Calculated properties

ωB97M-V/SMD//B3LYP-D4 run on the second transition state in the aqueous cleavage of the B-O bond of [B(OH)2F-OSiH3]⁻ (a cluster model of borosilicate glass) by water, 3 further explicit waters, in pure water, dissociative path; at this point: B-O forms finished: IAO net charge q(B) of the central atom = 0.98 e, IAO-derived partial atomic charge on the O being displaced = -1.04 e, B-O WBO (bond being formed) = 0.29
DFT (PBEsol) run on perovskite KTaO3, (001) film at -2% biaxial strain, space group P4mm, pseudocubic axes a ≤ b (remark: not checked against measurements) finished: mean Ta polar displacement along the a axis = 0.000 Å, mean Ta polar displacement ⟨u_b⟩ = 0.000 Å, average c-axis polar displacement of tantalum atoms = 0.134 Å
hybrid DFT (HSE06) run on zinc-blende aluminum arsenide (space group F-43m), Al-on-As antisite defect, charge-state-specific ground-state geometry (remark: not checked against measurements) finished: relaxation volume for q = +1, E_F at the VBM = 10.9 Å^3, relaxation volume ΔV_rel of the +1 charge state, Fermi energy at the conduction band edge = 7.5 Å^3, rate of change of the formation energy with equibiaxial tensile strain in (001), charge +1, Fermi level at the top of the valence band = -54 meV/%, strain sensitivity of the charged-state formation energy at the VBM, q = +1, uniaxial tensile stress along [110], signed per unit tensile strain = -26 meV/%
ωB97M-V//ωB97X-D3(BJ) run on gas-phase dissociation [(CuBr)2]⁻ (rearranged) → CuBr⁻ + CuBr (remark: not checked against measurements) finished: fragmentation energy at 0 K = 2.39 eV
rev-vdW-DF2 run on pseudomorphic Nb/Pd(110) (remark: the same calculation in r2SCAN+rVV10 missed its lab check on wetting) finished: layer 1 addition energy per atom, relative to the equilibrium bulk metal (negative: wets) = -0.12 eV, energy per atom to add ML 2, referenced to strain-free bulk metal = 0.07 eV, energy per atom to add ML 3, referenced to strain-free bulk metal = 0.13 eV, Δγ for the first monolayer, bulk-metal reference = -0.18 J/m², energy per atom to bury the first monolayer beneath the top substrate layer = -1.11 eV
DFT (r2SCAN) run on amorphous In-Zn oxide (In:Zn = 2:1), In atom (with a share of the trapped electrons; neighbours O at 2.09, 2.20 and 2.33 Å; nearest metal In at 3.11 Å; 2.05 Å from the defect) at an O vacancy holding one H (charge -1; as H on metal; the missing O was bonded to 3 In; nearest metals In at 2.0 Å, In at 2.0 Å, In at 2.2 Å, In at 3.3 Å and In at 3.8 Å) (remark: a learned potential made the glass; the structure isn't a minimum in HSE06; it may ionize in a larger cell; metals trap two of the electrons, and in HSE06 such forms are almost never as stable as charge +1; includes a lasting rearrangement of the glass) finished: s-electron gain inside the atomic sphere vs. the same atom with no defect = 0.21
hybrid DFT (HSE06) run on wurtzite GaN with 4.17% Lu on the cation sublattice, zero stress, one Ga46Lu2N48 special quasirandom structure (SQS), single-domain (remark: the same calculation in r2SCAN+rVV10 missed its lab check) finished: piezoelectric modulus d33 = 3.2 pm/V, piezoelectric modulus d31 = -1.6 pm/V, piezoelectric modulus d15 = -3.1 pm/V, d33,f of a substrate-clamped film along the c axis = 2.32 pm/V
PBE0-D3(BJ) on r²SCAN+rVV10 geometries run on amorphous Si52N56H16 (a model of Si-rich SiN:H at 13 at.% H concentration), reaction Si-N + H2O → Si-OH + H-N of one molecule with one Si-N bond, at one 1.81 Å bond picked for a low product, with the attacked Si bonded to 1 H, 2 N and 1 Si, and the leaving N to 3 Si at angles of 107° and 133° to the bond (remark: barely checked against measurements; the glass is a bond-switching model; probably about 0.2 eV too low, to judge by coupled cluster on molecules; includes a lasting rearrangement of the glass) finished: TS energy (relative to the isolated molecule and bare glass) = 0.55 eV
hybrid DFT (HSE06) run on a vacancy of B beside an adatom of H in free-standing monolayer h-BN (remark: the conduction band edge is a weakly bound state; an unsure charge correction; a charge is only barely stable; such values missed their lab check) finished: double acceptor level (-2/-1) below E_c = 0.01 eV
ωB97M-V/SMD//B3LYP-D4 run on fourth transition state in the aqueous cleavage of the Si-N bond of Si(NH2)F2-NHSiH3 (a cluster model of silicon nitride) by water (helped by H3PO4), 3 further explicit waters, etchant at 1 mol/L, associative path; at this point: H transfer finished: Wiberg bond index (WBI) for the Si-N bond to the departing group = 0.47, IAO net charge q(Si) of the central atom = 1.87 e, IAO-derived partial atomic charge on the N being displaced = -0.93 e
binary-encounter-Bethe (BEB) theory on Hartree-Fock orbitals with an ωB97M-V threshold run on gaseous MoCl4(PMe3), name: tetrachloro(trimethylphosphine)molybdenum (remark: not checked against measurements; Hartree-Fock's electronic state may differ from DFT's) finished: σ_ion (total, electron impact, 10 eV) = 0.384 Å², σ_ion (total, electron impact, 12 eV) = 1.03 Å², σ_ion (total, electron impact, 15 eV) = 3.52 Å², σ_ion (total, electron impact, 20 eV) = 9.99 Å², σ_ion (total, electron impact, 30 eV) = 19.1 Å², σ_ion (total, electron impact, 50 eV) = 26.5 Å²
r²SCAN + T-matrix run on α-alumina (space group R-3c), W on the Al site, charge state +3 (remark: not checked against measurements; the defect's scattering is probably a little low; a weak resonance can come from the cell's size) finished: phonon frequency at the scattering resonance = 3.4 THz
scalar-relativistic r²SCAN run on lithium–calcium neutral-atom pair in isolation, μ < 0 if Ca is δ−, lowest-energy electronic solution found finished: dipole moment at a separation of 0.7 Å = 1.54 D, dipole moment at a separation of 0.8 Å = 4.00 D, dipole moment at a separation of 0.9 Å = 4.00 D, dipole moment at a separation of 1 Å = 3.84 D, dipole moment at a separation of 1.1 Å = 4.35 D, dipole moment at a separation of 1.2 Å = 4.34 D
optB88-vdW//rev-vdW-DF2 run on SiCl3CH3 adsorbed on CsCl-type RuSi(110) with Ru/Si termination (remark: the same calculation in rev-vdW-DF2 missed its lab check) finished: binding energy to the surface (negative if bound) = -0.53 eV, ΔE_f [CH4(g)/SiH4(g)/HCl(g)/H2(g) reference] = -2.99 eV
DD-PBE0 on HSE06 geometries run on diamond cubic silicon (space group Fd-3m), F–C defect pair (F_{i}–C_{Si}), charge 0, spin 1/2, about Cs symmetry, nucleus: Si with 4 Si at 2.33 to 2.39 Å, 2.39 Å from the atom with the most spin, mean of 2 alike (remark: this charge is never the stable one; probably depends on the cell's size) finished: atomic spin population (Voronoi partitioning) = 0.039 electrons
CCSD(T)//PBE0-D3(BJ) run on gas-phase reaction B(iPr)Cl2 → BCl2 + iPr (remark: not checked against measurements) finished: ΔH_diss(298 K) of the bond = 414.2 kJ/mol